DFT results

Task: estimate the r²SCAN result for monoclinic GeTi3O8 (C2/m, No. 12).
Answer: hole mass (harmonic mean over directions) 1.959 m_e, shear modulus (Hill average) 125.3 GPa, Young's modulus (Hill average) 320.0 GPa, Poisson's ratio (Hill average) 0.277 and longitudinal speed of sound in a polycrystal 9.296 km/s

Task: estimate the GGA-PBEsol result for monoclinic ZrNbNO3 (P21, No. 4).
Answer: hole mass (harmonic mean over directions) 1.805 m_e, shear modulus (Hill average) 103.9 GPa, Young's modulus (Hill average) 269.3 GPa, Poisson's ratio (Hill average) 0.296 and longitudinal speed of sound in a polycrystal 7.659 km/s

Task: estimate the GGA-PBE result for K2NaYF6 double perovskite (remark: doubtful).
Answer: hole mass (harmonic mean over directions) 4.500 m_e

Task: estimate the GGA-PBEsol result for monoclinic magnesium metagermanate (C2/m, No. 12).
Answer: hole mass (harmonic mean over directions) 2.815 m_e

Task: estimate the GGA-PBE result for monoclinic sodium plumbite (C2/c, No. 15) (remark: doubtful).
Answer: hole mass (harmonic mean over directions) 7.274 m_e

Task: estimate the r²SCAN result for monoclinic Pb2SiSe4 (P21/c, No. 14) ((001) biaxial strain, ε = -0.75%).
Answer: hole mass (harmonic mean over directions) 0.450 m_e

Task: estimate the revPBE result for tetragonal BaCaHf2O6 (P4/mmm, No. 123) (P = 5 GPa) (remark: doubtful).
Answer: hole mass (harmonic mean over directions) 1.270 m_e

Q: What does mBJ give for hexagonal YCd2InO5 (P63/mmc, No. 194)?
A: The hole mass (harmonic mean over directions) is 1.889 m_e.